Formula & Case & Functional & Remark & Shortest S-Ru distance from the solute [angstrom] & Shortest S-C distance from the solute [angstrom] & Shortest S-Si distance from the solute [angstrom] & QTAIM charge of the S solute [e] & Voronoi volume of the S solute [Å^3] \\
\hline
S-segregated Ru(0001)/3C-SiC(111) coincidence interface, Si-terminated & optimal segregation site, A = 0.76 nm² per solute, coincidence lattice of 4:3 surface meshes, azimuthal rotation 30°, SiC strained by 1.4% and 1.4% & r²SCAN & an idealized interface, with no sites tried inside the SiC & 2.45 & 3.20 & 3.24 & -0.56 & 14.1 \\